Calculated properties

When Ti₂Al₃Ag₃ (Pm) is calculated with DFT (LDA) (remark: doubtful: it includes the strain energy of another functional's geometry), the energy of mixing from TiAg3 and TiAl3 in the P63/mmc structure is -100.8 meV/atom.